DFT results

The initial uptake of MoCl5 after the inhibitor 1,3-dimethylimidazol-2-ylidene (100 Pa; a layer with a one-molecule gap in each cell wherever it stays) on TiN(100) (bare) versus OH-terminated a-SiO2 at 4.1 per nm² (precursor at 10 Pa) was studied in transition-state theory on rev-vdW-DF2//r2SCAN+rVV10 (no better than guessing on published processes) (remark: this method missed its lab check on sticking probabilities; first steps on ideal surfaces, not a film's selectivity; one patch of a glass that a learned potential made; the slab has a lower form; this approach missed its lab check on selectivity; uptake on SiO2 may be too low; uptake on TiN(100) may be too high), where its orders of magnitude in uptake-rate ratio, TiN(100) over SiO2, at 250 °C equals 2.0, its orders of magnitude in uptake-rate ratio, TiN(100) over SiO2, at 400 °C equals 2.5 and its orders of magnitude in uptake-rate ratio, TiN(100) over SiO2, at 550 °C equals 2.8.